Simulation summary

compound & symmetry & system & functional & ΔH$_{f}$ [eV per atom] \\
\hline
TmScRh2Te2 & P-4m2 & - & r²SCAN+rVV10 & -1.23 \\
Mg$_{2}$PdH$_{4}$ & Pnma & spin-unpolarized & r²SCAN & -0.23 \\
RhBi$_{3}$ & Pnma & - & vdW-DF-cx & -0.14 \\
Ba3Ga3N5 & P-1 & - & HSE & -0.53 \\
Al1 Cl9 Hg4 Tl2 & P1, No. 1 & - & HSEsol & -1.00 \\
Sc$_{7}$O$_{2}$N$_{5}$ & Immm & - & r²SCAN & -2.55 \\
Ba6Sr4Mg2Ga2OsTa2W3O30 & Immm & - & r²SCAN+U & -2.92 \\
Ti$_3$CrCu$_3$HoO$_{12}$ & P1 & - & r²SCAN+U & -2.48 \\